{"compound": "bare NiSi (010) substrate (Pnma axes, b < a, c)", "system": "surface Ni atom (bonded to 4 Si, and to Cl of the adsorbate; 0.2 Å above the adsorbate-free surface's top heavy atom) beside intact adsorbed SiMe3Cl, adsorption density 0.89 nm⁻²", "method": "r2SCAN ΔSCF on r2SCAN+rVV10 geometries", "remark": "its lab check passed, but had no case like this; the thin slab distorts; the surface is metastable, as it has a lower form; at best metastable, as a reacted form is lower", "nickel 2p3/2 core-electron binding energy shift (ΔCEBE) from the same level in the substrate [eV]": -0.89, "Ni 2p3/2 BE shift from the substrate line (initial-state part only) [eV]": -0.89, "final-state contribution to the Ni 2p3/2 core-level shift relative to the substrate peak [eV]": 0.00}